Calculated properties

* low-density a-InGaZnO4 model with ρ = 5.53 g·cm⁻³, Zn atom (bonded to 4 O at 1.92 to 2.22 Å), quenched structure 2, no defects: r²SCAN with semicore states (remark: such values missed their lab check; a learned potential made the glass) quadrupole coupling C_Q of ⁶⁷Zn -27.1 MHz